Computed values

crystal; symmetry; case; functional; result
Ga2Al2BP5; R3m; -; PET-OMat-S+D3(BJ) (machine-learned potential); "Hill-averaged shear modulus GH 52.10 GPa; Young's modulus E in the Hill approximation 132.2 GPa; νH 0.268; hardness (Vickers, empirical estimate) 7.867 GPa; longitudinal sound velocity vl (polycrystalline) 7.134 km/s; S-wave velocity of the polycrystalline material 4.014 km/s"
BaSrHf2O6; P4/mmm; (001) biaxial strain, ε = -2%; PBEsol; average electron effective mass 0.47 mₑ